cadmium zinc sulfide (CdZnS₂) (No. 115) was studied in DFT (PBEsol), where its density equals 4.612 g/cm³, its mean distance to the nearest neighbour equals 2.380 Å, its lattice constant a equals 3.927 Å, its lattice constant c equals 5.647 Å and its mean distance from the S site to its 4 nearest neighbours equals 2.421 Å.
In₂PCl (No. 187) was studied in rev-vdW-DF2, where its density equals 3.558 g/cm³, its mean distance to the nearest neighbour equals 2.666 Å, its lattice constant a equals 4.180 Å, its lattice constant c equals 18.26 Å and its mean distance from the In site to its 3 nearest neighbours equals 2.666 Å.
Tl2SbCl (P-6m2) was studied in rev-vdW-DF2, where its density equals 7.625 g/cm³, its mean distance to the nearest neighbour equals 3.092 Å, its lattice constant a equals 3.511 Å, its lattice constant c equals 23.09 Å and its mean distance from the Tl site to its first shell of neighbours equals 3.151 Å.
Within DFT (PBEsol), Hg2SSe (R3m) is found to have a density of 7.808 g/cm³, a lattice constant a of 4.251 Å and a mean distance from the Hg site to its 4 nearest neighbours of 2.607 Å.
Ba10As5ClBr4 (R-3m) was studied in DFT (PBEsol), where its density equals 4.733 g/cm³, its mean distance to the nearest neighbour equals 3.273 Å, its lattice constant a equals 4.711 Å, its lattice constant c equals 115.2 Å and its mean distance from the As site to its 6 nearest neighbours equals 3.213 Å.
GeScSbSe4 (R3m) was studied in PBE+D3(BJ), where its density equals 5.585 g/cm³, its mean distance to the nearest neighbour equals 2.672 Å, its lattice constant a equals 3.864 Å, its lattice constant c equals 38.31 Å and its mean distance from the Sc site to its 3 nearest neighbours equals 2.588 Å.
Experimentally, SrTiO3 (Pm-3m) has a density of 5.12 g/cm³ (293 K) and a = 3.9 Å (cubic). Within DFT (LDA), cubic SrTiO₃ is found to have a density of 5.291 g/cm³, a mean distance to the nearest neighbour of 2.091 Å, a lattice constant a of 3.862 Å and a mean distance from the Ti site to its 6 nearest neighbours of 1.931 Å.
Within DFT (PBEsol), cesium copper selenide (CsCuSe₂) (No. 63) is found to have a density of 3.859 g/cm³, a mean distance to the nearest neighbour of 2.634 Å, a lattice constant a of 6.324 Å, a lattice constant b of 13.72 Å, a lattice constant c of 7.029 Å and a mean distance from the Se site to its 2 nearest neighbours of 2.316 Å.
Within DFT (PBE), Ta₂SbAsS₁₀ (No. 6) (pressure: 10 GPa) is found to have a density of 5.631 g/cm³.
tin silicide (Sn₃Si₇) (No. 44) was studied in DFT (PBEsol), where its density equals 3.841 g/cm³, its mean distance to the nearest neighbour equals 2.428 Å, its lattice constant a equals 4.069 Å, its lattice constant b equals 20.33 Å, its lattice constant c equals 5.776 Å and its mean distance from the Sn site to its 4 nearest neighbours equals 2.576 Å.
Within DFT (PBE), magnesium mercury selenide (MgHgSe₂) (No. 186) is found to have a density of 5.521 g/cm³, a mean distance to the nearest neighbour of 2.632 Å, a lattice constant a of 4.355 Å, a lattice constant c of 14.02 Å and a mean distance from the Hg site to its 4 nearest neighbours of 2.698 Å.
ScInN2 (Pna21) was studied in DFT (LDA), where its density equals 5.408 g/cm³, its mean distance to the nearest neighbour equals 2.091 Å, its lattice constant a equals 6.070 Å, its lattice constant b equals 6.999 Å, its lattice constant c equals 5.430 Å and its shortest distance from In to another atom equals 2.137 Å.
B2 PdIn (+3% (001) biaxial strain) was studied in DFT (PBE), where its density equals 9.998 g/cm³, its mean distance to the nearest neighbour equals 2.882 Å, its shortest distance from In to its first shell of neighbours equals 2.882 Å, its longest distance from In to its first shell of neighbours equals 2.882 Å and its strain normal to the (001) plane equals -4.107 %.
antiperovskite Sc₃InN (No. 221) (-0.5% (001) biaxial strain) was studied in DFT (PBE), where its density equals 4.938 g/cm³, its mean distance to the nearest neighbour equals 2.412 Å, its shortest distance from Sc to its first shell of neighbours equals 2.224 Å, its longest distance from Sc to its first shell of neighbours equals 2.241 Å and its strain normal to the (001) plane equals 0.253 %.
Within DFT (PBEsol), InAlO3 (R-3c) is found to have a density of 6.331 g/cm³, a mean distance to the nearest neighbour of 1.943 Å, a lattice constant a of 5.182 Å, a lattice constant c of 12.84 Å and a mean distance from the In site to its 12 nearest neighbours of 2.627 Å.
As measured, HfO2 (phase not stated) has a density of 10.2 g/cm³. Within DFT (PBE), anatase HfO₂ (No. 141) is found to have a density of 8.135 g/cm³, a mean distance to the nearest neighbour of 2.075 Å, a lattice constant a of 4.022 Å, a lattice constant c of 10.62 Å and a mean distance from the Hf site to its 6 nearest neighbours of 2.098 Å.